First-principles data

| Compound | System | Theory | Remark | Mean static electronic polarizability [Å³] |
|---|---|---|---|---|
| gaseous Si(NMe2)3(OMe) | name: tris(dimethylamino)(methoxy)silane | ωB97M-V without VV10//ωB97X-D3(BJ) | not checked against measurements | 20.9 |
| gaseous InH2(NH2) | name: amidodihydridoindium | ωB97M-V without VV10//ωB97X-D3(BJ) | not checked against measurements | 7.27 |
| gaseous Zn(MeCp)2 | name: bis(methylcyclopentadienyl)zinc | ωB97M-V without VV10//ωB97X-D3(BJ) | not checked against measurements | 23.3 |
| gaseous [AlF3]2 | name: aluminium trifluoride dimer | ωB97M-V without VV10//ωB97X-D3(BJ) | not checked against measurements | 5.82 |
| gaseous WEtCl5 | name: pentachloro(ethyl)tungsten | ωB97M-V without VV10//ωB97X-D3(BJ) | not checked against measurements | 22.6 |
| gaseous HfF4(C2H4) | name: (ethylene)tetrafluorohafnium | ωB97M-V without VV10//ωB97X-D3(BJ) | not checked against measurements | 8.99 |
| gaseous Al(NEt2)2 | name: bis(diethylamido)aluminium | ωB97M-V without VV10//ωB97X-D3(BJ) | not checked against measurements | 23.1 |
| gaseous NiCl2 | name: nickel dichloride | ωB97M-V without VV10//ωB97X-D3(BJ) | not checked against measurements | 8.27 |
| gaseous Al(NMe3) | name: (trimethylamine)aluminium | ωB97M-V without VV10//ωB97X-D3(BJ) | not checked against measurements | 19.9 |
| gaseous BH2(SiMe3) | name: (trimethylsilyl)borane | ωB97M-V without VV10//ωB97X-D3(BJ) | not checked against measurements | 12.1 |
| gaseous GaMe2(NiPr2) | name: (diisopropylamido)dimethylgallium | ωB97M-V without VV10//ωB97X-D3(BJ) | not checked against measurements | 20.4 |
| gaseous SnH2(AsH3) | name: (arsine)dihydridotin | ωB97M-V without VV10//ωB97X-D3(BJ) | not checked against measurements | 13.2 |
| gaseous GaCpCl2 | name: dichloro(cyclopentadienyl)gallium | ωB97M-V without VV10//ωB97X-D3(BJ) | not checked against measurements | 16.4 |
| gaseous GeCl3(NMe2) | name: trichloro(dimethylamino)germane | ωB97M-V without VV10//ωB97X-D3(BJ) | not checked against measurements | 15.5 |
| gaseous Y(vinyl)Cl2 | name: dichloro(vinyl)yttrium | ωB97M-V without VV10//ωB97X-D3(BJ) | not checked against measurements | 13.2 |
| gaseous ScOCl | name: chlorooxoscandium | ωB97M-V without VV10//ωB97X-D3(BJ) | not checked against measurements | 6.81 |
| gaseous MoO2H2 | name: dihydridodioxomolybdenum | ωB97M-V without VV10//ωB97X-D3(BJ) | not checked against measurements | 6.91 |
| gaseous Zn(acac)2 | name: bis(acetylacetonato)zinc | ωB97M-V without VV10//ωB97X-D3(BJ) | not checked against measurements | 24.4 |
| gaseous BMe(NEt2) | name: (diethylamido)(methyl)boron | ωB97M-V without VV10//ωB97X-D3(BJ) | not checked against measurements | 13.8 |
| gaseous Nb(NtBu)F3 | name: (tert-butylimido)trifluoroniobium | ωB97M-V without VV10//ωB97X-D3(BJ) | not checked against measurements | 14.4 |
| gaseous AlFBr2 | name: dibromofluoroaluminium | ωB97M-V without VV10//ωB97X-D3(BJ) | not checked against measurements | 9.56 |
| gaseous MoO2Cl2(NMe3) | name: dichlorodioxo(trimethylamine)molybdenum | ωB97M-V without VV10//ωB97X-D3(BJ) | not checked against measurements | 18.1 |
| gaseous IrH2Cl | name: chlorodihydridoiridium | ωB97M-V without VV10//ωB97X-D3(BJ) | not checked against measurements | 8.02 |
| gaseous ScCp | name: (cyclopentadienyl)scandium | ωB97M-V without VV10//ωB97X-D3(BJ) | not checked against measurements | 24.1 |
| gaseous Ta(NEt2) | name: (diethylamido)tantalum | ωB97M-V without VV10//ωB97X-D3(BJ) | not checked against measurements | 21.0 |
| gaseous CuHCl | name: chlorohydridocopper | ωB97M-V without VV10//ωB97X-D3(BJ) | not checked against measurements | 6.58 |
| gaseous Ge(NMe2) | name: (dimethylamido)germanium | ωB97M-V without VV10//ωB97X-D3(BJ) | not checked against measurements | 11.3 |
| gaseous Zn(NHMe)2 | name: bis(methylamido)zinc | ωB97M-V without VV10//ωB97X-D3(BJ) | not checked against measurements | 10.4 |
| gaseous NbO2F | name: fluorodioxoniobium | ωB97M-V without VV10//ωB97X-D3(BJ) | not checked against measurements | 5.82 |
| gaseous GeMe2(NH2)2 | name: diaminodimethylgermane | ωB97M-V without VV10//ωB97X-D3(BJ) | not checked against measurements | 11.1 |
| gaseous Mo(CO)(N2) | name: carbonyl(dinitrogen)molybdenum | ωB97M-V without VV10//ωB97X-D3(BJ) | not checked against measurements; a ground state's spin is unsure | 16.5 |
| gaseous FNO2 | name: nitryl fluoride | ωB97M-V without VV10//ωB97X-D3(BJ) | not checked against measurements | 3.32 |